DFT results

Q: What does r²SCAN give for a Be dopant on a Hf site (Be_Hf) in hafnium zirconate (P-1) (alloy with ordered site occupancies) (remark: this charge state isn't settled)?
A: The on-site magnetic moment of Be in the +1 charge state, integrated over the PAW sphere is -0.01 μ_B.